## SrSn2Te4 (#63)
r2SCAN+rVV10 results
reflectance at 450 nm: 49 %
reflectance at 550 nm: 45 %
reflectance at 633 nm: 46 %
reflectance at 650 nm: 46 %

## Ru2AuZn9 (#123)
DFT-r2SCAN results
reflectance at 450 nm: 50 %
reflectance at 550 nm: 56 %
reflectance at 633 nm: 62 %
reflectance at 650 nm: 63 %

## lanthanum nickel dicarbide (#9)
DFT-r2SCAN results
reflectance at 450 nm: 40 %
reflectance at 550 nm: 42 %
reflectance at 633 nm: 43 %
reflectance at 650 nm: 43 %

## Ta2P5 (#62)
DFT-r2SCAN results
reflectance at 450 nm: 45 %
reflectance at 550 nm: 44 %
reflectance at 633 nm: 45 %
reflectance at 650 nm: 44 %

## Ba3YB24 (P4/mmm)
DFT-r2SCAN results
reflectance at 450 nm: 30 %
reflectance at 550 nm: 27 %
reflectance at 633 nm: 23 %
reflectance at 650 nm: 22 %

## RhIr (#123)
DFT-r2SCAN results
reflectance at 450 nm: 77 %
reflectance at 550 nm: 79 %
reflectance at 633 nm: 79 %
reflectance at 650 nm: 79 %

## Ca2Ir3Ge4 (Cmce)
DFT-r2SCAN results
reflectance at 450 nm: 44 %
reflectance at 550 nm: 49 %
reflectance at 633 nm: 50 %
reflectance at 650 nm: 50 %

## Pd5PtAl6 (Immm)
DFT-r2SCAN results
reflectance at 450 nm: 30 %
reflectance at 550 nm: 34 %
reflectance at 633 nm: 86 %
reflectance at 650 nm: 89 %

## CrFeRh (#107)
DFT-r2SCAN results
reflectance at 450 nm: 59 %
reflectance at 550 nm: 62 %
reflectance at 633 nm: 66 %
reflectance at 650 nm: 67 %

## Y5HfIr6 (#65)
DFT-r2SCAN results
reflectance at 450 nm: 33 %
reflectance at 550 nm: 47 %
reflectance at 633 nm: 61 %
reflectance at 650 nm: 62 %

## Sr3Ir4Sn4 (#217)
DFT-r2SCAN results
reflectance at 450 nm: 40 %
reflectance at 550 nm: 44 %
reflectance at 633 nm: 41 %
reflectance at 650 nm: 40 %

## BaSc4S6 (#63)
DFT-r2SCAN results
reflectance at 450 nm: 24 %
reflectance at 550 nm: 14 %
reflectance at 633 nm: 13 %
reflectance at 650 nm: 12 %

## SrCoN (#131)
DFT-r2SCAN results
reflectance at 450 nm: 42 %
reflectance at 550 nm: 46 %
reflectance at 633 nm: 40 %
reflectance at 650 nm: 38 %

## Y4RhIn (#216)
DFT-r2SCAN results
reflectance at 450 nm: 56 %
reflectance at 550 nm: 53 %
reflectance at 633 nm: 46 %
reflectance at 650 nm: 45 %

## YMnFe4 (F-43m)
DFT-r2SCAN results
reflectance at 450 nm: 56 %
reflectance at 550 nm: 59 %
reflectance at 633 nm: 60 %
reflectance at 650 nm: 60 %

## MgNi2IrB (P4/mmm)
DFT-r2SCAN results
reflectance at 450 nm: 52 %
reflectance at 550 nm: 57 %
reflectance at 633 nm: 59 %
reflectance at 650 nm: 61 %

## La3AuN (#46)
r2SCAN+rVV10 results
reflectance at 450 nm: 42 %
reflectance at 550 nm: 51 %
reflectance at 633 nm: 51 %
reflectance at 650 nm: 51 %

## YZr2In (Cmcm)
DFT-r2SCAN results
reflectance at 450 nm: 48 %
reflectance at 550 nm: 48 %
reflectance at 633 nm: 50 %
reflectance at 650 nm: 53 %

## YPdZn4 (Cmcm)
DFT-r2SCAN results
reflectance at 450 nm: 56 %
reflectance at 550 nm: 69 %
reflectance at 633 nm: 74 %
reflectance at 650 nm: 74 %

## HoRh6Ge4 (#187)
DFT-r2SCAN results
reflectance at 450 nm: 51 %
reflectance at 550 nm: 49 %
reflectance at 633 nm: 55 %
reflectance at 650 nm: 56 %

## La2MnAgC (P4/mmm)
DFT-r2SCAN results
reflectance at 450 nm: 40 %
reflectance at 550 nm: 48 %
reflectance at 633 nm: 44 %
reflectance at 650 nm: 43 %

## YMg5Ir (Cmcm)
DFT-r2SCAN results
reflectance at 450 nm: 61 %
reflectance at 550 nm: 62 %
reflectance at 633 nm: 67 %
reflectance at 650 nm: 67 %

## Sr2AlRhO6 (#225)
DFT-r2SCAN results
reflectance at 450 nm: 9 %
reflectance at 550 nm: 10 %
reflectance at 633 nm: 15 %
reflectance at 650 nm: 15 %

## Pt8B2P (#12)
DFT-r2SCAN results
reflectance at 450 nm: 54 %
reflectance at 550 nm: 55 %
reflectance at 633 nm: 54 %
reflectance at 650 nm: 54 %

## YbZn2P2 (#164)
DFT-r2SCAN results
reflectance at 450 nm: 39 %
reflectance at 550 nm: 32 %
reflectance at 633 nm: 32 %
reflectance at 650 nm: 32 %

## Cu2AlGeS4 (#121)
DFT-r2SCAN results
reflectance at 450 nm: 20 %
reflectance at 550 nm: 28 %
reflectance at 633 nm: 21 %
reflectance at 650 nm: 22 %

## ScAsS (#129)
DFT-r2SCAN results
reflectance at 450 nm: 43 %
reflectance at 550 nm: 50 %
reflectance at 633 nm: 46 %
reflectance at 650 nm: 47 %

## BaAuIn4 (#63)
DFT-r2SCAN results
reflectance at 450 nm: 64 %
reflectance at 550 nm: 67 %
reflectance at 633 nm: 71 %
reflectance at 650 nm: 72 %

## BaPd2Si (Cmcm)
DFT-r2SCAN results
reflectance at 450 nm: 43 %
reflectance at 550 nm: 46 %
reflectance at 633 nm: 49 %
reflectance at 650 nm: 50 %

## LaAu4Sn12 (#204)
DFT-r2SCAN results
reflectance at 450 nm: 69 %
reflectance at 550 nm: 68 %
reflectance at 633 nm: 69 %
reflectance at 650 nm: 68 %

## distrontium nitride (#164)
r2SCAN+rVV10 results
reflectance at 450 nm: 27 %
reflectance at 550 nm: 21 %
reflectance at 633 nm: 19 %
reflectance at 650 nm: 19 %

## Pt2Zn (#12)
DFT-r2SCAN results
reflectance at 450 nm: 59 %
reflectance at 550 nm: 58 %
reflectance at 633 nm: 58 %
reflectance at 650 nm: 58 %